Computed values

Ba2HgO2Br2 (010) surface (C2/m), d_slab = 4.2 Å by HISS+SOC => theoretical VBM–CBM gap 5.44 eV
Ti3B3N (001) surface (Cmcm), d_slab = 7.5 Å by HISS => vacuum work function 3.82 eV
LaZn3Si (I4mm), neutral antisite La on the Zn sublattice (4-fold site), 25 atoms per supercell by r2SCAN+SOC => D(E) averaged from about 0.4 eV below to about 0.4 eV above E_F 0.318 states/eV per atom
B5N4P (I-4m2), C substitutional on N (site 2 of 2), C doping level: 25% by GGA-PBEsol => D(E) averaged from about 0.4 eV below to about 0.4 eV above E_F 0.095 states/eV per atom
Sr3Ca4, (101) film, about 9 Å thick ({710} on the underlying cubic axes), with Ba for the outermost Ca by r2SCAN meta-GGA => vacuum work function 2.41 eV
suredaite (PbSnS3), (010)-oriented surface, d_slab = 3.9 Å by HISS => theoretical minimum vertical band gap 3.587 eV [experimental value: bulk PbSnS3 (orthorhombic, Pnma): band gap 1.05 eV]
Hf6GaSb2 (P-62m) by PET-MAD-S 1.6 (machine-learned potential) => incompressibility 115 GPa
MnNiSn (F-43m), (110) surface, 6.1 Å film by GGA-PBEsol => D(E) averaged from about 0.2 eV below to about 0.2 eV above E_F 0.789 states/eV per atom, highest spin magnetic moment among all atomic sites 3.761 μ_B
Ti3Co2Cu3 (10-10) surface (P-62m), d_slab = 11.2 Å by WC => vacuum work function 3.60 eV
TaCo2Ni, thin (0001)-oriented layer, around 12 Å in thickness, indices relative to the ordered structure's axes, outermost Co exchanged for Cu by HSE06 hybrid DFT => theoretical VBM–CBM gap 0.00 eV
Ca2Ni3AgSb4 (P-4m2) by HSE06 hybrid DFT => D(E) averaged from about 0.4 eV below to about 0.4 eV above E_F 0.359 states/eV per atom
LiCN (Pnma) by r2SCAN meta-GGA => theoretical minimum vertical band gap 6.159 eV
NiCuSn2 (P-3m1) by MACE-MPA-0 (machine-learned potential) => E_form -0.14 eV/atom
Au2FeCoF12 (P-1) by HSE06 hybrid DFT (remark: doubtful: it includes the strain energy of another functional's geometry) => E_form -1.67 eV/atom
tetragonal LaVO4, K substitutional on vanadium, 1/6 substitution by mBEEF => total spin moment per cell 4 μ_B, highest spin magnetic moment among all atomic sites 0.733 μ_B
B2 TiZn by DFT-LDA => theoretical ε(lowest unoccupied) − ε(highest occupied) 0.000 eV
Sb5Se8 (F-43m) by TM => D(E) averaged from about 0.4 eV below to about 0.4 eV above E_F 0.212 states/eV per atom
AgHg2InTe4 (I-42m), Li substituting for Hg, 1 in 8 by GGA-PBEsol (remark: doubtful) => energy of substitution -0.78 eV
CsNa2As (Pmmn), neutral Na vacancy, 32 atoms per supercell, pure elements as reference by DFT-LDA (remark: doubtful: it includes the strain energy of another functional's geometry) => E_form 1.12 eV
ScOsGe (10-10) surface (P-62m), d_slab = 6.0 Å by mBEEF (remark: doubtful: it includes the strain energy of another functional's geometry) => surface energy σ 2.28 J/m^2
NaMg2AlSeS3 (Cm) by GGA-PBEsol => cell volume per atom 23.3 Å^3/atom
GeSiO4 (P-421m), neutral O vacancy (next to 2 Ge and 1 Si), 24 atoms per supercell, pure elements as reference by MS2 (remark: doubtful: it includes the strain energy of another functional's geometry) => E_form 4.87 eV
Lu3In3Te5Se (Cm) by PET-OMAD-S (machine-learned potential) => incompressibility 31 GPa
Ni2SnSb (11-20) surface (P-6m2), d_slab = 9.8 Å by vdW-DF => theoretical VBM–CBM gap 0.00 eV
Pd2ZnIn (P4/mmm), Si substitutional on In, 1/8 substitution by r2SCAN+SOC (remark: doubtful: it includes the strain energy of another functional's geometry) => energy of substitution 0.59 eV
Ba6Sr8Ca (R-3) by GGA-PBEsol => theoretical VBM–CBM gap 0.00 eV
Y2Cu3InGa4 (P-4m2), neutral In-on-Y antisite, 30-atom cell, from the pure elements by GGA-PBEsol => E_form 3.23 eV
hexagonal WSi2 (P6222), Rh substitutional on W, 1/9 substitution by HSE06 hybrid DFT => theoretical ε(lowest unoccupied) − ε(highest occupied) 0.000 eV
CuInCrS4 (Imma), Ag substitutional on Cu, 1/4 substitution by r2SCAN meta-GGA => D(E) averaged from about 0.4 eV below to about 0.4 eV above E_F 0.502 states/eV per atom, DOS spin polarization near E_F 47.92 %, total spin moment per cell 8.212 μ_B, highest spin magnetic moment among all atomic sites 2.818 μ_B
BaSr2CrF8 (P-1) by HISS => effective mass of electrons 0.62 mₑ
Ti2Rh3 (001) surface (I4/mmm), d_slab = 22.4 Å by GGA-PBEsol => vacuum work function 4.41 eV
VAl5, thin (10-10)-oriented layer, film thickness ca. 13 Å, Miller–Bravais indices {11-20} in the hexagonal parent, Ga substitution at the outermost Al positions by GGA-PBEsol => D(E) averaged from about 0.2 eV below to about 0.2 eV above E_F 0.505 states/eV per atom, DOS spin polarization near E_F -11.94 %, highest spin magnetic moment among all atomic sites 2.067 μ_B